Simulation summary

Au12Ag3Ga (space group P4/mmm), neutral Au vacancy (site 5 of 5), 32-atom cell by r2SCAN+D3(BJ)+SOC -> N(E) within ~0.4 eV of EF 0.303 states/eV per atom
Cd3SnSe4 (space group P4/mmm), neutral Se-on-Cd antisite (site 1 of 2), 32-atom cell by r2SCAN+rVV10 -> N(E) within ~0.4 eV of EF 0.108 states/eV per atom
Ca2Ag (space group Pnma) by r2SCAN -> N(E) within ~0.4 eV of EF 0.742 states/eV per atom
PdCu2Se4 (space group Imma), neutral Pd vacancy (V_Pd), 28-site supercell by MS-B86bl -> N(E) within ~0.4 eV of EF 0.511 states/eV per atom
Z phase (NbCrN), Cu replacing Cr (Cu_Cr), sublattice concentration 1/8 by r2SCAN -> N(E) within ~0.4 eV of EF 0.427 states/eV per atom
TiTaAl4 (space group Cmcm), neutral interstitial N (N_i), 36-site supercell by r2SCAN+SOC -> N(E) within ~0.4 eV of EF 0.425 states/eV per atom
ScZr6N8 (space group Fm-3m), neutral N vacancy (5-fold site), 30-atom cell by MS-PBEl -> N(E) within ~0.4 eV of EF 0.192 states/eV per atom
Fe12CoGe3 (space group Pm-3m), As replacing Ge (As_Ge), sublattice concentration 1/6 by PBEsol -> N(E) within ~0.4 eV of EF 1.018 states/eV per atom, spin polarization near the Fermi level -11.71 %, total magnetic moment per cell 48.16 Bohr magnetons, largest on-site spin moment 2.501 Bohr magnetons
Ge3Si2C (space group I-4m2), neutral Si vacancy, 54-atom cell by HISS -> N(E) within ~0.4 eV of EF 0.050 states/eV per atom
TiPdTe4 (space group P-3m1), neutral Te on the Pd site (Te_Pd), 24-site supercell by r2SCAN -> N(E) within ~0.4 eV of EF 0.541 states/eV per atom
SrCaGaSi (space group Amm2) by HSE06 -> N(E) within ~0.4 eV of EF 0.280 states/eV per atom
Ca2Cu3InGa4 (space group P-4m2) by HSE06 -> N(E) within ~0.4 eV of EF 0.322 states/eV per atom
Ba5Ga2Sb (space group Fmmm), La replacing Ba (La_Ba) (4-fold site), sublattice concentration 1/20 by SOGGA -> N(E) within ~0.4 eV of EF 0.975 states/eV per atom
CaLa2CSn (space group P4/mmm), neutral interstitial N (N_i), 30-site supercell by PBEsol -> N(E) within ~0.4 eV of EF 0.411 states/eV per atom
Pd9AuSn2 (space group P4/mmm), neutral Sn on the Pd site (Sn_Pd) (site 1 of 4), 24-site supercell by LDA -> N(E) within ~0.4 eV of EF 0.592 states/eV per atom
ordered ScP0.5As0.5 (space group P4/mmm) by r2SCAN+rVV10 -> N(E) within ~0.4 eV of EF 0.108 states/eV per atom
Zr4RuPd (space group P4/mmm), neutral Ru vacancy, 24-atom cell by optB88-vdW -> N(E) within ~0.4 eV of EF 0.804 states/eV per atom
Ta5Ge (space group Cmmm) by PBEsol -> N(E) within ~0.4 eV of EF 0.812 states/eV per atom
LaRh6Ge4 (space group P-6m2), Si replacing Ge (Si_Ge) (9-fold site), doped with 12.5% silicon by GAM -> N(E) within ~0.4 eV of EF 0.422 states/eV per atom
Zr2TaSeS4Te (space group Cm) by HSE06+D3(BJ) -> N(E) within ~0.4 eV of EF 0.292 states/eV per atom, formation energy referenced to the Cm phases of Zr2TaSe5Te and Zr2TaS5Te -3.776 meV/atom
Ba2CuZn (space group P63/mmc), Fe replacing Cu (Fe_Cu), sublattice concentration 1/8 by HSE06 -> N(E) within ~0.4 eV of EF 0.715 states/eV per atom, largest on-site spin moment 3.375 Bohr magnetons
Sc6CuTe2 (space group P-62m), neutral Cu on the Te site (Cu_Te), 27-site supercell by SCAN -> N(E) within ~0.4 eV of EF 1.168 states/eV per atom
La4IrSe2S (space group P2/m), neutral Se on the S site (Se_S), 32-site supercell by HSE06 -> N(E) within ~0.4 eV of EF 0.494 states/eV per atom
Ba2PdCuAl6 (space group R-3m), La replacing Ba (La_Ba), sublattice concentration 1/8 by WC -> N(E) within ~0.4 eV of EF 0.339 states/eV per atom
Y5Al3C4 (space group P4/mbm) by PBEsol -> N(E) within ~0.4 eV of EF 0.343 states/eV per atom
Cu3Nb2O8 (space group P-1), Ta substituting for Cu (site 1 of 2), 1 in 6 by PBEsol (remark: not the ground state) -> N(E) within ~0.4 eV of EF 0.234 states/eV per atom, spin polarization near the Fermi level -33.85 %, total magnetic moment per cell 1.946 Bohr magnetons, largest on-site spin moment 0.505 Bohr magnetons
MoCr4Ir (space group F-43m), Au substituting for Ir, 1 in 4 by LDA -> N(E) within ~0.4 eV of EF 0.931 states/eV per atom
fluorite-type PtAl2, Cu replacing Al (Cu_Al), sublattice concentration 1/16 by PBEsol -> N(E) within ~0.4 eV of EF 0.401 states/eV per atom
ZrTa2WC4 (space group C2/m) by HSE06 -> N(E) within ~0.4 eV of EF 0.288 states/eV per atom
NaBa3Ta2O9 (space group P-3m1) by PBEsol -> N(E) within ~0.4 eV of EF 0.654 states/eV per atom
Cu2Al5 (space group R-3m), Sn replacing Al (Sn_Al) (next to 12 Al), sublattice concentration 1/35 by PBEsol -> N(E) within ~0.4 eV of EF 0.359 states/eV per atom
MgCu2SnSe4 (space group P-42m), S replacing Se (S_Se), sublattice concentration 1/16 by PBEsol (remark: doubtful: the average over energy may be far from the value at the Fermi level itself, and can even change the other way) -> N(E) within ~0.4 eV of EF 0.213 states/eV per atom